r²SCAN+U run on UEuO3 in Pnma finished: electrons per atom (filled shells, U 5f) = 2.8, band centre from the valence band top (filled shells, U 5f) = -1.99 eV, electrons per atom (filled shells, O 2p) = 4.7, band centre from the valence band top (filled shells, O 2p) = -5.14 eV
r²SCAN+U run on FeMnSiO4 in Pnma finished: electrons per atom (filled shells, O 2p) = 5.2, band centre from the valence band top (filled shells, O 2p) = -4.63 eV
r2SCAN run on Rh5Ru4 in I4/mmm finished: electrons per atom (filled shells, Ru 4d) = 7.1, band centre from the Fermi level (filled shells, Ru 4d) = -3.22 eV, electrons per atom (filled shells, Rh 4d) = 8.1, band centre from the Fermi level (filled shells, Rh 4d) = -3.11 eV
r²SCAN+U run on Ba2Cu2PtO6 in Cm finished: electrons per atom (filled shells, Ba 5p) = 5.9, band centre from the valence band top (filled shells, Ba 5p) = -11.66 eV, electrons per atom (filled shells, Cu 3d) = 9.3, band centre from the valence band top (filled shells, Cu 3d) = -3.89 eV, electrons per atom (filled shells, Pt 5d) = 7.5, band centre from the valence band top (filled shells, Pt 5d) = -3.86 eV
r2SCAN run on Ir7Rh in Fm-3m finished: electrons per atom (filled shells, Rh 4d) = 8.1, band centre from the Fermi level (filled shells, Rh 4d) = -3.53 eV, electrons per atom (filled shells, Ir 5d) = 7.8, band centre from the Fermi level (filled shells, Ir 5d) = -3.95 eV
r2SCAN run on InPdNi4 in F-43m finished: electrons per atom (filled shells, In 5p) = 2.5, band centre from the Fermi level (filled shells, In 5p) = -4.07 eV
r²SCAN+U run on NiBi2TeO8 in Cmmm finished: electrons per atom (filled shells, Bi 6s) = 1.5, band centre from the Fermi level (filled shells, Bi 6s) = -8.99 eV, electrons per atom (filled shells, Bi 6p) = 1.1, band centre from the Fermi level (filled shells, Bi 6p) = -5.35 eV, electrons per atom (filled shells, Ni 3d) = 8.2, band centre from the Fermi level (filled shells, Ni 3d) = -3.82 eV
r2SCAN run on AlInSc in P-6m2 finished: electrons per atom (filled shells, Al 3p) = 2.3, band centre from the Fermi level (filled shells, Al 3p) = -3.33 eV
r2SCAN run on GaCo5La5 in Cmcm finished: electrons per atom (filled shells, Ga 4s) = 1.2, band centre from the Fermi level (filled shells, Ga 4s) = -6.69 eV, electrons per atom (filled shells, Ga 4p) = 2.3, band centre from the Fermi level (filled shells, Ga 4p) = -2.34 eV
r²SCAN+rVV10 run on La14CSb8O7 in P4bm finished: electrons per atom (filled shells, Sb 5s) = 1.5, band centre from the Fermi level (filled shells, Sb 5s) = -8.73 eV, electrons per atom (filled shells, Sb 5p) = 3.9, band centre from the Fermi level (filled shells, Sb 5p) = -1.84 eV, electrons per atom (filled shells, O 2p) = 4.7, band centre from the Fermi level (filled shells, O 2p) = -4.54 eV
r2SCAN run on CuCo3Pd2Se8 in R3m finished: electrons per atom (filled shells, Se 4p) = 4.4, band centre from the Fermi level (filled shells, Se 4p) = -3.83 eV
r2SCAN run on ZrHf3Sc2 in C2/c finished: electrons per atom (filled shells, Sc 3d) = 1.8, band centre from the Fermi level (filled shells, Sc 3d) = -1.14 eV, electrons per atom (filled shells, Hf 5d) = 3.1, band centre from the Fermi level (filled shells, Hf 5d) = -1.27 eV, electrons per atom (filled shells, Zr 4d) = 3.1, band centre from the Fermi level (filled shells, Zr 4d) = -1.45 eV
r2SCAN run on Ba3Mg4Si4 in Immm finished: electrons per atom (filled shells, Ba 5p) = 6.0, band centre from the Fermi level (filled shells, Ba 5p) = -13.71 eV, electrons per atom (filled shells, Si 3p) = 4.2, band centre from the Fermi level (filled shells, Si 3p) = -2.02 eV
r2SCAN run on Ga2Au5La in Immm finished: electrons per atom (filled shells, Ga 4s) = 1.3, band centre from the Fermi level (filled shells, Ga 4s) = -6.88 eV, electrons per atom (filled shells, Ga 4p) = 2.5, band centre from the Fermi level (filled shells, Ga 4p) = -3.49 eV
r2SCAN run on YbPtGe in Pnma finished: electrons per atom (filled shells, Ge 4s) = 1.3, band centre from the Fermi level (filled shells, Ge 4s) = -9.06 eV, electrons per atom (filled shells, Ge 4p) = 2.8, band centre from the Fermi level (filled shells, Ge 4p) = -3.32 eV
r2SCAN run on Ga6Pt4Ca in P-6m2 finished: electrons per atom (filled shells, Pt 5d) = 9.0, band centre from the Fermi level (filled shells, Pt 5d) = -3.85 eV, electrons per atom (filled shells, Ga 4s) = 1.2, band centre from the Fermi level (filled shells, Ga 4s) = -6.72 eV, electrons per atom (filled shells, Ga 4p) = 2.1, band centre from the Fermi level (filled shells, Ga 4p) = -4.08 eV